Simulation summary

TaPd2 (Immm), -0.75% uniaxial strain along [001] | OFR2 | density of states N(E) averaged over approximately E<sub>F</sub> ± 0.2 eV 0.584 states/eV per atom | average v<sub>F</sub> 5.293 10⁵ m/s | energy difference ΔE with respect to the unstrained lattice 0.705 meV atom⁻¹ | uniaxial stress σ (positive in tension) -1.964 GPa
Y<sub>3</sub>CuZn<sub>2</sub>Al<sub>3</sub> (P-62m) | GGA-PBEsol | elastic stiffness coefficient c<sub>33</sub> 119.0 GPa | elastic stiffness coefficient c<sub>44</sub> 80.00 GPa | Poisson's ratio (Voigt–Reuss–Hill average) 0.250 | polycrystalline longitudinal elastic wave velocity v<sub>l</sub> 5.379 km/s | isotropic aggregate V<sub>S</sub> 3.106 km/s | θ<sub>D</sub> from the mean sound velocity 383.3 K